1. TbAgOSe (space group P4/nmm): r²SCAN (remark: 4f moments left out) net spin moment 0.00 μB per atom
2. ordered Hf₀.₅Zr₁.₅N (space group Amm2): r²SCAN net spin moment 0.00 μB per atom
3. MgHg2BeO4 (space group I-42m): r²SCAN net spin moment 0.00 μB per atom
4. Ca₆N₃I₂Br (space group P3̄m1): r²SCAN net spin moment 0.00 μB per atom
5. sodium titanium oxide NaTi₈O₁₃ (space group R3̄): r²SCAN net spin moment 0.04 μB per atom
6. wurtzite AlAs (space group P63mc): HSE06+D3 net spin moment 0.00 μB per atom
7. ordered Hf₀.₅Zr₀.₅CuGa (space group P6̄m2): r²SCAN net spin moment 0.00 μB per atom
8. CdGa₄Sb₄S (space group R3m): HSE06+D3 net spin moment 0.00 μB per atom
9. MgPt₂Zn₄ intermetallic (space group P4₂/mnm): r²SCAN net spin moment 0.00 μB per atom
10. ScCoSi (space group Pnma): PBEsol net spin moment 0.00 μB per atom
11. vanadium gallium carbide V₃GaC₂ (space group P6₃/mmc): r²SCAN net spin moment 0.00 μB per atom
12. copper magnesium mercury oxide CuMg₁₄HgO₁₆ (space group Pmmm): r2SCAN+U net spin moment 0.00 μB per atom